Simulation summary

crystal & space group & system & theory & remark & result \\
\hline
the gas-phase dissociation Co(MeCp)2⁻ → Co(MeCp)⁻ + MeCp & - & - & ωB97M-V//ωB97X-D3(BJ) & not checked against measurements & D(0 K) 3.71 eV \\
gas-phase reaction cyclo[CH(CH3)CH2CH2CH2CH2CH2] → cyclo[CH2CH2CH2CH2CH2CH] + CH3 & - & - & RPBE//PBE0-D3(BJ) & - & 298 K enthalpy of reaction 320.9 kJ/mol \\
loss of one H atom from adsorbed BH3 to the Ru(0001) surface, leaving BH2* and H*, at a fluorine precoverage of 11.8 atoms per nm² & - & supercell area of 1.02 nm² & rev-vdW-DF2 & not checked against measurements & reaction energy at infinite separation of the adsorbed species 0.48 eV \\
gas-phase reaction TiCl3(NH2) → TiCl2(NH2) + Cl & - & - & a collision-limit estimate on r²SCAN-D4//PBE0-D3(BJ) & not checked against measurements & log10 of an upper bound on the high-pressure rate constant in s⁻¹ at 200 °C -29.2; log10 of an upper bound on the high-pressure rate constant in s⁻¹ at 300 °C -21.3; log10 of an upper bound on the high-pressure rate constant in s⁻¹ at 400 °C -15.7 \\
reactant complex of the gas-phase reaction Al(CH3CH(CH3)O)(CH3)2 + Si(NH2)(OSiH3)3 → Al(NHSi(OSiH3)3)(CH3CH(CH3)O)(CH3) + CH4 & - & singlet; second reactant: a molecular model of an amino group on oxide; surface modeled: silicon oxynitride & ωB97X-D3(BJ) & - & hydrogen–carbon distance for the bond that the reaction forms 2.97 angstrom; Mayer bond order for the hydrogen–carbon bond established in the course of the reaction 0.00 \\
ferrite (iron) & - & monovacancy (V_Fe) & GGA-PBEsol & the same calculation in RPBE missed its lab check & defect relaxation volume -4.2 Å^3; slope of the defect formation energy versus biaxial strain in the (110) plane (tensile positive) 74 meV/%; ∂E_form/∂ε for [100] uniaxial loading with free lateral relaxation, tensile strain positive 18 meV/% \\
hexafluoroacetylacetone (enol) adsorbed on bare Ir(111) & - & associative (non-dissociative) adsorption at 0.98 nm⁻² & rev-vdW-DF2 & - & shortest C_ads–Ir_surf bond distance 2.14 angstrom \\
solid Zn(tmeda)(C3F5O2)(Et) (C3F5O2 has SMILES O=C([O-])C(F)(F)C(F)(F)F) & - & molecular crystal, SG P21/c, 4 f.u./primitive cell & PBE0-D4//rev-vdW-DF2 & the same calculation in rev-vdW-DF2 missed its lab check on differences between like compounds & electronic energy change on sublimation (no vibrational terms) 107.5 kJ/mol; sublimation enthalpy at 298 K from the static energy with a −2RT correction 102.6 kJ/mol; D4 dispersion contribution to the static sublimation energy 91.7 kJ/mol \\
TiTaN2 & I4_1/amd & Ru in an interstitial position (Ru_i), ordered phase of the alloy & r²SCAN & not checked against measurements & solution energy of Ru relative to bulk Ru 7.70 eV \\
a-SiO2 in the dried state (surface concentration of free OH: 1.4/nm²) with Si sites that are strained and exposed & - & reaction C4H9S* → C4H8 + SH* at a full inhibitor layer of butanethiol (bound by BuSH → C4H9S* + H*; 0.7 per nm²), surface cell area 1.45 nm² & HSE06-D3(BJ)//r²SCAN+rVV10 & r2SCAN+rVV10 missed its lab check on layers' densities and losses; one patch of a glass that a learned potential made; the slab has a lower form & activation energy (E_act) 2.52 eV; ΔE_rxn to the adsorbed products 0.94 eV; ΔE_rxn (separated products) 1.45 eV; energy cost of desorbing the volatile by-product 0.51 eV \\
Al(C2H5)3Cl* + Ir(CO)3* → Al(C2H5)2Cl* + Ir(C2H5)(CO)3* step on the (110) surface of IrAl with mixed Al/Ir termination & - & - & rev-vdW-DF2 & this method puts whole depositions too far uphill; a bond is so stretched that an adsorbate may be little more than its pieces & reaction energy at infinite separation of the adsorbed species -0.75 eV \\
[Au(C2O4)(OH)(H2O)] species in an aqueous medium & - & square planar, singlet, ligand bound by 2 carboxyl O; ligand, in any protonation state: oxalate & ωB97M-V/SMD//B3LYP-D4 with no outer waters & - & minimum WBI of the Au–O bonds to the ligand's carboxyl donor atoms 0.35; largest Wiberg bond index between Au and a carboxyl O of the ligand 0.46; gold–hydroxo Wiberg bond order (WBO) 0.54; Au–OH2 Wiberg bond index 0.31 \\
hydrogenated amorphous silicon, with 10% H (modelled as H12Si108) & - & reaction Si-Si + NH3 → Si-NH2 + H-Si of one molecule with one Si-Si bond, at one 2.37 Å bond picked as typical, with the attacked Si bonded to 4 Si, and the leaving Si to 4 Si at angles of 90°, 96° and 116° to the bond, with the molecule beside it, before it reacts & r²SCAN+rVV10 & a learned potential made the glass; other bonds change too & attacked-Si Bader charge -0.02 e; Bader charge on the leaving Si atom -0.02 e; q_Bader(N of the molecule) -1.42 e; transferred-H Bader charge 0.40 e \\
reaction 2 Ni(tmeda)Cl2(g) + 10 Al(CH3)2Cl(g) → Ni2Al3(s) + 7 Al(CH3)Cl2(g) + 2 tmeda(g) + 13 CH3(g) & - & tmeda: tetramethylethylenediamine & rev-vdW-DF2 & this method missed its lab check, putting depositions too far uphill & ΔE_elec of reaction 17.97 eV; thermodynamic driving force as ΔG of reaction at 200 °C, each gas at 1 bar 10.15 eV; thermodynamic driving force as ΔG of reaction at 300 °C, each gas at 1 bar 8.81 eV; thermodynamic driving force as ΔG of reaction at 400 °C, each gas at 1 bar 7.47 eV \\
H/Si0.5Ge0.5(100)-(2×1) (two H per dimer, one on each atom) & - & reaction Ge-H* + Ge2H6 → Ge-GeH3* + GeH4, supercell area 1.22 nm², p_gas = 10 Pa & transition-state theory on r²SCAN+rVV10 & this method missed its lab check on sticking probabilities; one random arrangement of the alloy; with estimated vibrations & log10 of the net rate per site in s⁻¹ at 150 °C, ignoring competing reactions -22.2; log10 of the net rate per site in s⁻¹ at 250 °C, ignoring competing reactions -17.9; log10 of the net rate per site in s⁻¹ at 350 °C, ignoring competing reactions -14.9; log10 of the net rate per site in s⁻¹ at 450 °C, ignoring competing reactions -12.7 \\
the aqueous equilibrium [Mn(HO2)2(H2O)4]⁺ + HO2⁻ ⇌ [Mn(HO2)2(H2O2)(OH)(H2O)2] + H2O & - & ligand, in any protonation state: peroxide & r²SCAN-D4/SMD//B3LYP-D4 with 12 explicit outer waters & the same calculation in ωB97M-V/SMD missed its lab check; the method's mean absolute error on like measurements is 1.9 log units & common logarithm of the equilibrium binding constant at 25 °C 4.8 \\
O interstitial in an amorphous Ga-Zn mixed oxide (Ga:Zn = 1:2 by moles of metal) & - & peroxide site, bond lengths at q = 0: O(1)–Ga 1.90 Å, O(1)–Zn 2.08 Å, O(2)–Zn 1.92 and 1.98 Å & HSE06 (relaxed in HSE06) & a learned potential made the glass; not checked against measurements, and a related check on crystals missed; one site in one model & charge-state transition level (0/-2) referenced to the VBM 1.52 eV \\
unsupported ultrathin film of rutile-phase SnO2 (P42/mnm) consisting of 8 cation planes parallel to (100) & - & clean slab & r²SCAN+rVV10 & not checked against measurements; the k-mesh can miss a band edge & average bulk-based EA of the two surfaces 6.60 eV \\
amorphous In-Ga-Zn oxide (In:Ga:Zn = 5:1:3) & - & O atom (bonded to 2 In and 2 Zn; 2.39 Å from the defect) at interstitial H (charge -1; as H on metal; nearest metals In at 1.8 Å, In at 2.1 Å, Zn at 2.3 Å, In at 3.2 Å and In at 3.3 Å) & HSE06 on r²SCAN geometries & such values missed their lab check; a learned potential made the glass; usually not the lowest form at this charge; includes a lasting rearrangement of the glass & ¹⁷O quadrupolar coupling constant C_Q 2.02 MHz \\
slab model of the monoclinic Hf0.5Zr0.5O2 (010) surface (P21/c, free-standing, 6 cation layers) & - & Hf and Zr on alternate atomic planes, top and bottom surfaces each with 2 × (2 F in place of one O) per 27 Å² cell & r²SCAN+rVV10 & not checked against measurements & surface energy per unit area (mean of both faces, relative to the crystal and free HF and H2O at 0 K) -1.07 J/m2; E_rel w.r.t. bulk monoclinic P21/c, HF(g) and H2O(g) at 0 K -295.3 meV per cation; energy of the exchange reaction between the bare film and HF, evolving H2O, per O replaced by 2 F (negative if exothermic) -2.285 eV; abs(E_vac(top face) − E_vac(bottom face)) 0.01 eV; ionization energy shift with respect to the bare film (referenced to the bulk band edge, average of both faces) 0.90 eV \\
a-Si3N4 with 4.3 NH2/nm² and 4.3 NH/nm² & - & diethyl disulfide adsorbed, surface cell area 1.16 nm² & ωB97M-V//r²SCAN+rVV10 & not checked against measurements; one patch of a glass that a learned potential made; the slab has a lower form & adsorption energy of the intact molecule, negative when bound -0.79 eV \\
the gas-phase reaction ZnCl2(PMe3) → ZnCl2 + PMe3 & - & - & a collision-limit estimate on r²SCAN-D4//PBE0-D3(BJ) & not checked against measurements & log10 of an upper bound on the high-pressure rate constant in s⁻¹ at 200 °C 4.6; log10 of an upper bound on the high-pressure rate constant in s⁻¹ at 300 °C 6.7; log10 of an upper bound on the high-pressure rate constant in s⁻¹ at 400 °C 8.2 \\
InGaZnO4 (IGZO) & P2/m & Hg incorporated on the Ga sublattice (Hg_Ga), no cation disorder, net spin moment per supercell 1 μB in charge state 0 and 0 μB in charge state -1 & HISS & this method missed its lab check & charge-state transition level (0/-1) referenced to the VBM 1.53 eV; charge-state transition level (0/-1) under the CBM 2.52 eV \\
a-InGaZnO (In:Ga:Zn = 1:3:2) with one O atom replaced by N & - & in place of an O atom that was bonded to Ga at 1.82 and 1.88 Å and Zn at 1.94 Å, Fermi level at the bottom of the conduction band, with 1/2 N2 and 1/2 O2 as references & r²SCAN & a learned potential made the glass; not checked against measurements, and a related check on crystals missed; a single hole may be bound too weakly; one site in one model & energy of formation for charge state 0 4.54 eV \\